Calculated properties

Q: What does r2SCAN give for Rh2SiBi (space group Pmc21)?
A: The formation energy is -0.40 eV per atom.

Q: What does r2SCAN+U give for GaUCl5 (space group C2/c)?
A: The formation energy is -1.67 eV per atom.

Q: What does r2SCAN give for Li3AgHg (space group C2/c)?
A: The formation energy is -0.25 eV per atom.

Q: What does r2SCAN+rVV10 give for C14H4S12 (space group P-1)?
A: The formation energy is 0.32 eV per atom.

Task: estimate the r2SCAN result for LaScIrO6 (space group P-31c).
Answer: formation energy -2.45 eV per atom

Task: estimate the r2SCAN result for alpha-Ta3P.
Answer: formation energy -0.67 eV per atom

Task: estimate the r2SCAN+rVV10 result for C5H8CuO5 (space group P21/c).
Answer: formation energy -0.65 eV per atom

Task: estimate the r2SCAN+rVV10 result for NaMgSbSe3 (space group P21/m).
Answer: formation energy -0.96 eV per atom

Q: What does r2SCAN+rVV10 give for LaCuSe2 (space group P3m1)?
A: The formation energy is -1.44 eV per atom.

Q: What does r2SCAN+U give for Na2TlPuCl8 (space group P2/m)?
A: The formation energy is -1.78 eV per atom.

Task: estimate the r2SCAN+rVV10 result for Ba2La4As3N2 (space group I4/mmm).
Answer: formation energy -1.50 eV per atom

Task: estimate the r2SCAN result for θ-TaN.
Answer: formation energy -1.34 eV per atom
In experiments on TaN (hexagonal), the formation enthalpy is -251 kJ/mol (298 K).

Task: estimate the r2SCAN+rVV10 result for CsK2PbCl5 (space group Immm).
Answer: formation energy -1.97 eV per atom

Task: estimate the r2SCAN result for Sr2Mg7 (space group R-3m).
Answer: formation energy -0.07 eV per atom

Q: What does r2SCAN give for Hf3GaCN (space group P-3m1)?
A: The formation energy is -1.18 eV per atom.

Q: What does r2SCAN+rVV10 give for RbLiUSe3 (space group Cmcm)?
A: The formation energy is -1.57 eV per atom.

Q: What does r2SCAN give for Ag2Zr(BO3)2 (space group C2/m)?
A: The formation energy is -2.20 eV per atom.

Q: What does r2SCAN+rVV10 give for CsBeMnSe3 (space group Cmcm)?
A: The formation energy is -1.04 eV per atom.

Q: What does r2SCAN+rVV10 give for C8H6CuN8 (space group C2/c)?
A: The formation energy is 0.17 eV per atom.

Task: estimate the r2SCAN result for LaScO2Te (space group Cmcm).
Answer: formation energy -3.14 eV per atom

Task: estimate the r2SCAN result for CuMgO2 (space group I41/amd).
Answer: formation energy -1.82 eV per atom

Q: What does r2SCAN give for MnPd2Sn4 (space group R-3m)?
A: The formation energy is -0.30 eV per atom.

Q: What does r2SCAN give for BaMgBe2F8 (space group C2/m)?
A: The formation energy is -3.78 eV per atom.

Task: estimate the r2SCAN result for In2AsSe (space group R-3m).
Answer: formation energy -0.42 eV per atom